{"compound": "Ti2YGe2", "space_group": "#139", "method": "DFT-HSE06", "calculated bandgap [eV]": 0.00}